Simulation summary

r²SCAN run on hafnon (hafnium silicate), Pt_Hf center finished: distance from the Pt atom to its nearest neighbour, O (charge +1) = 1.99 Å, displacement of the Pt atom from the lattice site (charge +1) = 0.43 Å, distance from the Pt atom to its nearest neighbour, O (charge 0) = 1.99 Å, displacement of the Pt atom from the lattice site (charge 0) = 0.45 Å, distance from the Pt atom to its nearest neighbour, O (charge -1) = 2.04 Å, displacement of the Pt atom from the lattice site (charge -1) = 0.36 Å
HSE run on normal spinel magnesium aluminate, Pt_Mg center finished: distance from the Pt atom to its nearest neighbour, O (charge +3) = 1.88 Å, displacement of the Pt atom from the lattice site (charge +3) = 0.57 Å, distance from the Pt atom to its nearest neighbour, O (charge +2) = 1.88 Å, displacement of the Pt atom from the lattice site (charge +2) = 0.21 Å, distance from the Pt atom to its nearest neighbour, O (charge +1) = 2.01 Å, displacement of the Pt atom from the lattice site (charge +1) = 0.00 Å